Tl₃Pu₂O₇ in Cmmm; DFT-HSE06; calculated band gap: 0.00 eV
SnSi₂Te₆ in C2/c; r²SCAN+rVV10; distance to the next valence band: 0.18 eV